First-principles data

| Crystal | Symmetry | Case | Functional | Remark | E<sub>surf</sub> [J m⁻²] |
|---|---|---|---|---|---|
| Ni<sub>4</sub>Rh | I4/m, No. 87 | (101) face, 9.0 Å thick | optB88-vdW | doubtful: it includes the strain energy of another functional's geometry | 2.8 |
| GaIn<sub>4</sub>NAs<sub>4</sub> | I-4, No. 82 | (100) face, 4.5 Å thick | DFT (r2SCAN) | - | 1.0 |
| Sc<sub>6</sub>As<sub>2</sub>S | C2/m, No. 12 | (110) face, 14.1 Å thick | hybrid DFT (HSE06) | doubtful: it includes the strain energy of another functional's geometry | 1.5 |
| Hf2Ni2Ga | P4/mbm | (100) surface, 10.3 Å film | r2SCAN-L | doubtful: it includes the strain energy of another functional's geometry | 2.1 |
| TiAs | P2<sub>1</sub>3, No. 198 | (001) face, 12.5 Å thick | r2SCAN-L | doubtful: it includes the strain energy of another functional's geometry | 1.0 |
| V<sub>2</sub>CuO<sub>6</sub> | P-1, No. 2 | (110) face, 6.4 Å thick | WC | doubtful: it includes the strain energy of another functional's geometry | 0.5 |
| Cu<sub>2</sub>LiCsBr<sub>4</sub> | I222, No. 23 | (100) face, 9.8 Å thick | HISS+SOC | doubtful: it includes the strain energy of another functional's geometry | 0.2 |
| CuGe<sub>2</sub>As<sub>3</sub> | Cc, No. 9 | (010) face, 11.9 Å thick | PBEsol+D3(BJ) | doubtful: it includes the strain energy of another functional's geometry | 1.1 |
| Ga<sub>2</sub>Pt<sub>2</sub>SrBa | P-3m1, No. 164 | (11-20) face, 8.7 Å thick | PET-OMAD-S (machine-learned potential) | - | 0.8 |
| InAu<sub>3</sub> | Pmmn, No. 59 | (001) face, 15.4 Å thick | optB88-vdW | doubtful: it includes the strain energy of another functional's geometry | 0.7 |
| Mo<sub>4</sub>V | C2/m, No. 12 | (100) face, 18.9 Å thick | r2SCAN+SOC | - | 3.1 |
| InZn<sub>2</sub>La<sub>4</sub> | R-3m, No. 166 | (0001) face, 8.4 Å thick | WC | doubtful: it includes the strain energy of another functional's geometry | 0.9 |
| Sn<sub>2</sub>Zn<sub>2</sub>Sr | P2<sub>1</sub>/m, No. 11 | (100) face, 9.4 Å thick | PET-OMat-S (machine-learned potential) | - | 0.5 |
| PtPS | P2<sub>1</sub>3, No. 198 | (001) face, 11.6 Å thick | DFT (LDA) | doubtful: it includes the strain energy of another functional's geometry | 0.6 |
| NiSrGe<sub>2</sub> | R-3m, No. 166 | (11-20) face, 4.0 Å thick | DFT (PBEsol) | - | 1.0 |
| Ir<sub>2</sub>BaAs<sub>2</sub> | I4/mmm, No. 139 | (101) face, 15.4 Å thick | DFT (PBEsol) | - | 1.0 |
| Mo<sub>4</sub>W<sub>2</sub>Nb | Fmmm, No. 69 | (110) face, 6.4 Å thick | PET-MAD-S 1.6 (machine-learned potential) | - | 3.3 |
| InYSe<sub>2</sub> | R3m, No. 160 | (11-20) face, 4.0 Å thick | DFT (r2SCAN) | - | 0.5 |
| Nb3Si2 | P4/mbm | (101) surface, 9.3 Å film | hybrid DFT (HSE06) | doubtful: it includes the strain energy of another functional's geometry | 2.7 |
| PrKO<sub>2</sub> | R-3m, No. 166 | (11-20) face, 3.6 Å thick | PBEsol+SOC | - | 0.7 |
| Ca<sub>5</sub>Sr<sub>4</sub>Ba<sub>4</sub> | I4/m, No. 87 | (100) face, 14.8 Å thick | r2SCAN+D3(BJ) | doubtful: it includes the strain energy of another functional's geometry | 0.4 |
| CoTi<sub>5</sub> | P6<sub>3</sub>/mmc, No. 194 | (10-10) face, 4.7 Å thick | DFT (r2SCAN) | - | 1.8 |
| In<sub>4</sub>CuAg<sub>2</sub> | C2/m, No. 12 | (001) face, 10.8 Å thick | DFT (r2SCAN) | - | 0.7 |
| Zn<sub>8</sub>Cu | I4/mmm, No. 139 | (110) face, 11.4 Å thick | HSE12s | doubtful: it includes the strain energy of another functional's geometry | 0.9 |